First-principles data

KGeF3(1 0 0) surface (P21/m), 13.5 Å thick layer | DFT-LDA | IP 5.48 eV
KInS(0 0 1) surface (Cmcm), 12.0 Å thick layer | r²SCAN+rVV10 | IP 3.82 eV
Sn2WMo2S10 (Cm), sheet, 2L | HSE06+D3 | IP 6.07 eV
KTiPSe5 (C2/m), (110) surface, 13.5 Å film | DFT (r2SCAN) | IP 5.86 eV
Cd2Hg2SSe3(11-20) surface (P3m1), 6.4 Å thick layer | hybrid DFT (HSE06) | IP 6.30 eV
SrCu2SiS4(1 0 0) surface (I-42m), 12.3 Å thick layer | hybrid DFT (HSE06) | IP 5.60 eV
AgZnGaTe3(0 1 0) surface (Cm), 4.3 Å thick layer | AM05 | IP 5.01 eV
In2AlAs3(1 0 0) surface (C2), 12.6 Å thick layer | DFT (PBEsol) | IP 5.05 eV